According to transition-state theory on optB88-vdW//r2SCAN+rVV10, the reaction OctPO3H2 → C8H18O3P* + H* (by O-H scission, opening one of the surface's Si-O bonds; OctPO3H2 = octylphosphonic acid) on amorphous SiO<sub>2</sub> surface bearing 4.1 OH groups per nm² (A = 2.90 nm², P = 10 Pa) (remark: r2SCAN+rVV10 missed its lab check on sticking probabilities; a lower path may exist; one patch of a glass that a learned potential made; the slab has a lower form) has an Arrhenius activation energy for reaction from the adsorbed state (250 °C) of 0.70 eV, a decadic logarithm of the rate coefficient in s⁻¹ for reaction out of the adsorbed state at 250 °C of 5.3, a log10(k<sub>rev</sub>/s⁻¹) at 250 °C of 5.8 and a log10 of the one-way (forward) rate per site in s⁻¹ at 250 °C, with no reverse reaction of 4.2.
According to transition-state theory on optB88-vdW//r2SCAN+rVV10, the reaction Ru(EtCp)2 → C14H17Ru* + H* (by C-H scission; Ru(EtCp)2 = bis(ethylcyclopentadienyl)ruthenium) at a full inhibitor layer of diethyl disulfide (bound by Et2S2 → 2 C2H5S*; 2.5 per nm²), less one molecule per cell, on Ru (0001), bare (A = 1.57 nm², P = 10 Pa) (remark: not checked against measurements; with estimated vibrations) has an Arrhenius activation energy for reaction from the adsorbed state (250 °C) of 0.25 eV, a decadic logarithm of the rate coefficient in s⁻¹ for reaction out of the adsorbed state at 250 °C of 10.4, a log10(k<sub>rev</sub>/s⁻¹) at 250 °C of 5.8 and a decadic logarithm of the reaction probability per incident molecule at 250 °C of 0.0.
At the transition-state theory on r2SCAN+rVV10 level, the reaction Ru(dmbd)(CO)3 → Ru(dmbd)(CO)2* + CO (Ru(dmbd)(CO)3 = tricarbonyl(2,3-dimethylbutadiene)ruthenium) at a full inhibitor layer of butanal (bound by butanal → C4H8O*; 0.9 per nm²) on a-Si<sub>3</sub>N<sub>4</sub> with 4.3 NH<sub>2</sub>/nm² and 4.3 NH/nm² (A = 1.16 nm², P = 10 Pa) (remark: not checked against measurements; from a constrained structure, not a true saddle; its edge-sharing tetrahedra may be unusually reactive; one patch of a glass that a learned potential made; the constraint may raise the top; the slab has a lower form; the true top may be higher; with estimated vibrations) shows an Arrhenius activation energy for reaction from the adsorbed state (250 °C) of 1.94 eV, a log10 of the pre-exponential factor for the reaction from the adsorbed state in s⁻¹ at 250 °C of 14.2, a decadic logarithm of the rate coefficient in s⁻¹ for reaction out of the adsorbed state at 250 °C of -4.5 and a decadic logarithm of the reaction probability per incident molecule at 250 °C of -17.0.
At the transition-state theory on optB88-vdW//r2SCAN+rVV10 level, the reaction acetone → C3H5O* + H* (by C-H scission) on Mo (110), bare (A = 1.12 nm², P = 10 Pa) (remark: r2SCAN+rVV10 missed its lab check on sticking probabilities; the adsorbed molecule has a nearly broken bond) shows an Arrhenius activation energy for reaction from the adsorbed state (250 °C) of 0.40 eV and a decadic logarithm of the rate coefficient in s⁻¹ for reaction out of the adsorbed state at 250 °C of 8.9.
At the transition-state theory on optB88-vdW//r2SCAN+rVV10 level, the reaction O-H* + Hf(OtBu)4 → O-Hf(OtBu)3* + tBuOH (Hf(OtBu)4 = tetrakis(tert-butoxo)hafnium) at a full inhibitor layer of (dimethylamino)trimethylsilane (bound by SiMe3(NMe2) + H* → SiC3H9* + C2H7N; 2.5 per nm²), less one molecule per cell, on amorphous HfO<sub>2</sub> surface bearing 6.7 OH groups per nm² (A = 1.19 nm², P = 10 Pa) (remark: not checked against measurements; crowded by its periodic images; one patch of a glass that a learned potential made; with estimated vibrations) shows an Arrhenius activation energy for reaction from the adsorbed state (250 °C) of 1.47 eV and a decadic logarithm of the rate coefficient in s⁻¹ for reaction out of the adsorbed state at 250 °C of -4.1.
At the transition-state theory on r2SCAN+rVV10 level, the reaction Ru(EtCp)2 → C14H17Ru* + H* (by C-H scission; Ru(EtCp)2 = bis(ethylcyclopentadienyl)ruthenium) at a full inhibitor layer of acetic acid (bound by AcOH → C2H3O2* + ½ H2; 7.4 per nm²) on bare W(110) (1.48 nm² cell, gas at 10 Pa) (remark: not checked against measurements; from a constrained structure, not a true saddle; the inhibitors move aside, over an unknown barrier; with estimated vibrations) shows an Arrhenius activation energy for reaction from the adsorbed state (250 °C) of 3.37 eV, a log10 of the pre-exponential factor for the reaction from the adsorbed state in s⁻¹ at 250 °C of 12.6, a decadic logarithm of the rate coefficient in s⁻¹ for reaction out of the adsorbed state at 250 °C of -19.8 and a decadic logarithm of the reaction probability per incident molecule at 250 °C of -33.3.
According to transition-state theory on HSE06-D3(BJ)//r2SCAN+rVV10, the reaction O-H* + MoO2Cl2 → O-MoO2Cl* + HCl at a full inhibitor layer of isopropanol (bound by iPrOH + OH* → C3H7O* + H2O; 3.6 per nm²) on amorphous Al<sub>2</sub>O<sub>3</sub> surface bearing 7.2 OH groups per nm² (A = 1.11 nm², P = 10 Pa) (remark: not checked against measurements; one patch of a glass that a learned potential made; the slab has a lower form; with estimated vibrations) has an Arrhenius activation energy for reaction from the adsorbed state (400 °C) of 0.65 eV, a decadic logarithm of the rate coefficient in s⁻¹ for reaction out of the adsorbed state at 400 °C of 8.4, a log10(k<sub>rev</sub>/s⁻¹) at 400 °C of 11.8 and a decadic logarithm of the reaction probability per incident molecule at 400 °C of -5.9.
According to transition-state theory on r2SCAN+rVV10, the reaction aniline → NHPh* + H* (by N-H scission, with further changes of bonds) on bare C54-TiSi2(001) (1.57 nm² cell, gas at 10 Pa) (remark: this method missed its lab check on sticking probabilities; includes a rearrangement of the surface; other bonds change too; the slab has a lower form) has an Arrhenius activation energy for reaction from the adsorbed state (250 °C) of 0.86 eV, a log10 of the pre-exponential factor for the reaction from the adsorbed state in s⁻¹ at 250 °C of 12.6 and a decadic logarithm of the rate coefficient in s⁻¹ for reaction out of the adsorbed state at 250 °C of 4.3.
According to transition-state theory on r2SCAN+rVV10, the reaction O-H* + Hf(NMe2)4 → O-Hf(NMe2)3* + HNMe2 (Hf(NMe2)4 = tetrakis(dimethylamido)hafnium) at a full inhibitor layer of trimethoxy(propyl)silane (bound by Si(nPr)(OMe)3 + H* → SiC5H13O2* + CH4O; 1.8 per nm²) on TiN(111) terminated by a full O overlayer where the next N plane would sit, with one H per three O (A = 1.62 nm², P = 10 Pa) (remark: not checked against measurements; an unconfirmed saddle; with estimated vibrations) has an Arrhenius activation energy for reaction from the adsorbed state (250 °C) of 2.56 eV, a log10 of the pre-exponential factor for the reaction from the adsorbed state in s⁻¹ at 250 °C of 9.9, a decadic logarithm of the rate coefficient in s⁻¹ for reaction out of the adsorbed state at 250 °C of -14.8 and a decadic logarithm of the reaction probability per incident molecule at 250 °C of -25.4.
According to transition-state theory on r2SCAN+rVV10, the reaction Hf(NMe2)4 → C8H23HfN4* + H* (by C-H scission; Hf(NMe2)4 = tetrakis(dimethylamido)hafnium) at a full inhibitor layer of methanethiol (bound by MeSH → CH3S* + ½ H2; 6.1 per nm²), less one molecule per cell, on Cu (111), bare (A = 1.48 nm², P = 10 Pa) (remark: not checked against measurements; the inhibitors move aside, over an unknown barrier; with estimated vibrations) has an Arrhenius activation energy for reaction from the adsorbed state (250 °C) of 0.85 eV, a log10 of the pre-exponential factor for the reaction from the adsorbed state in s⁻¹ at 250 °C of 13.1, a decadic logarithm of the rate coefficient in s⁻¹ for reaction out of the adsorbed state at 250 °C of 4.9 and a decadic logarithm of the reaction probability per incident molecule at 250 °C of -10.9.
According to transition-state theory on optB88-vdW//r2SCAN+rVV10, the reaction [C4H8O]H* + Hf(NMe2)4 → [C4H8O]Hf(NMe2)3* + HNMe2 (Hf(NMe2)4 = tetrakis(dimethylamido)hafnium) at a full inhibitor layer of butanal (bound by butanal + H* → C4H9O*; 3.0 per nm²) on hydroxylated monoclinic ZrO2(-111), with 4.5 bridging OH per nm² (1.33 nm² cell, gas at 10 Pa) (remark: not checked against measurements; from a constrained structure, not a true saddle; the top may be a constrained point on the way into the layer; with estimated vibrations) has an Arrhenius activation energy for reaction from the adsorbed state (250 °C) of 0.80 eV, a decadic logarithm of the rate coefficient in s⁻¹ for reaction out of the adsorbed state at 250 °C of 0.1, a log10(k<sub>rev</sub>/s⁻¹) at 250 °C of 2.9 and a decadic logarithm of the reaction probability per incident molecule at 250 °C of -10.1.